Computed values

## YbHg2 (space group P6/mmm, hexagonal), (10-11)-oriented surface, film thickness 10.6 Å
DFT (PBEsol) results
vacuum work function: 3.54 eV

## BaInGe (space group P3m1, trigonal), (11-20)-oriented surface, film thickness 4.6 Å
DFT (PBEsol) results
vacuum work function: 3.27 eV